formula  symmetry  system  method  average nearest-neighbor distance around Y (CN = 7) [Å]
triclinic LaYH2O4  P-1  (2,2) superlattice  r²SCAN  2.361